Calculations on α-NbPd3 with DFT-r2SCAN (remark: without LO-TO splitting) yield a highest Γ-point phonon frequency of 207 1/cm.
With DFT-r2SCAN, we obtain for ZrTi2CuN (space group P4/mmm) a DOS within ~0.4 eV of EF of 0.700 states/eV per atom and a highest Gamma-point phonon wavenumber of the calculated cell of 673.8 1/cm.
Calculations on ordered Zn0.5Cd0.5Al2O4 (space group C2/m) with HISS yield a θD from elastic constants of 719.9 K.
Calculations on CaCd3Ru2Zn6 (space group R3m) with vdW-DF-cx (remark: doubtful: it includes the strain energy of another functional's geometry) yield a ΔE_mix vs. R-3m Ca2RuZn3 and R-3m Cd2RuZn3 of -21.60 meV/atom.
With DFT-r2SCAN, we obtain for ordered CrIn0.5Ga0.5O4 (space group Imm2) a calculated band gap of 0.00 eV.
Calculations on Nb5Pt (space group Cmmm) with DFT-PBEsol yield a bulk modulus K of 207 GPa.
With WC, we obtain for NbW3VC5 (space group P3m1) a DOS within ~0.2 eV of EF of 0.502 states/eV per atom.
With DFT-HSE06, we obtain for Ta2NbAu (space group P4/mmm) a θD from elastic constants of 258.9 K.
With DFT (LDA), we obtain for HfGaAl (space group Imma) an E_form of -0.48 eV per atom.
Experimentally, LaScO3 (Pnma) has a static permittivity of 30 (298 K). Calculations on LaScO3 (space group R-3) with r2SCAN+D3(BJ) yield an ε(0) of 21.6.
Calculations on InGa3Al3P7 (space group R3m) with DFT-PBEsol yield a volume per atom of 21.0 Å³/atom.
With vdW-DF2, we obtain for CaMg2Ag2 (space group I4/mmm) a lowest optical-branch frequency at the BZ center (negative for an imaginary mode) of 70.49 1/cm.
Calculations on ordered Mg0.25Zn0.75S0.75Te0.25 (space group P3m1) (at the lattice parameters of CdZn3S3Te) with DFT-r2SCAN yield a mean nearest-neighbor separation of 2.419 Å and a mean bond length between the Mg site and its 4 nearest neighbours of 2.621 Å.
With DD-r2SCANH, we obtain for BaPbTe2 (space group R-3m) a calculated minimum direct band gap of 2.432 eV.
With DFT-HSE06, we obtain for Y3NiGa3Si2 (space group P-62m) a DOS within ~0.2 eV of EF of 0.367 states/eV per atom.
Calculations on MgCd4ZnSe6 (space group P3m1) with GLLB-SC yield a hole effective mass (harmonic mean over directions) of 0.348 m_0.